* IrO2 (P4_2/mnm), substitutional rhenium impurity at the iridium site, chemical potentials bounded by the elemental phases or spontaneous vacancy formation, competing compounds not considered: RPBE on r2SCAN geometries (remark: not checked against measurements) solution energy of Re under Ir-rich conditions, relative to bulk Re -1.75 eV, solution energy of Re under O-rich conditions, relative to bulk Re -3.58 eV
* ZrSi2 (Cmcm), substitutional beryllium impurity at the silicon site, most stable of the symmetry-inequivalent sites: RPBE on r2SCAN geometries (remark: not checked against measurements) heat of solution of beryllium (references: bulk Be and bulk Si) 0.00 eV
* NbB2 (P6/mmm), Ni on Nb's site: RPBE on r2SCAN geometries (remark: not checked against measurements) heat of solution of nickel (references: bulk Ni and bulk Nb) 1.83 eV
* an extra Ru atom in amorphous Y2O3, charge +2, Fermi level at mid-gap, mean over cells' lowest sites: DD-PBE0 on r2SCAN geometries (remark: not checked against measurements; a learned potential made the glass; the glass settled further in some cells) solution energy relative to a free ruthenium atom -3.90 eV